Crystal & Symmetry & Case & Theory & Remark & Result \\
\hline
BeK4P2 & R-3m, no. 166 & - & PBEsol & without LO-TO splitting & highest zone-center phonon 859 cm⁻¹ \\
HNaO & R3m, no. 160 & under +0.75% shear between [0001] and [11-20] & AM05 & - & calculated band gap 3.41 eV \\
MoNb2W2 & I4/mmm, no. 139 & +4.5% equibiaxial strain in (001) & PBE & - & volume 17.8 Å³ per atom \\
CaCr2O7Sr2 & Cmcm, no. 63 & - & PBE+U & - & lattice constant a 20.22 Å; lattice constant b 5.453 Å; lattice constant c 5.400 Å \\